| Formula | Space group | System | Method | Mean density of states in a window of roughly ±0.2 eV centred on E_F [states/eV per atom] |
|---|---|---|---|---|
| titanium niobium nitride (Ti₂NbN₃) | Immm, No. 71 | +2.25% biaxial strain in (001), no Poisson relaxation | rev-vdW-DF2 | 0.456 |